Crystal & Symmetry & Case & Theory & Remark & Result \\
\hline
lithium germanide (LiGe) & I4$_1$/amd, No. 141 & (001) surface plane, 22.9 Å thick film & PBEsol & - & work function 3.4 eV \\
hexagonal lanthanum oxysulfide(10$\bar{1}$1) surface & P$\bar{3}$m1, No. 164 & 9.3 Å thick film & r²SCAN & - & surface energy 0.6 J/m2 \\
Li2TaNbO6 & R3 & neutral Li vacancy (site 2 of 2), 40-atom cell, from the pure elements & vdW-DF-C09 & doubtful: it includes the strain energy of another functional's geometry & defect formation energy 5.3 eV \\
MgZn4O5 & R3m & - & SevenNet-0+D3(BJ) (machine-learned potential) & - & elastic constant C44 31.94 GPa; Poisson's ratio (Hill average) 0.372 \\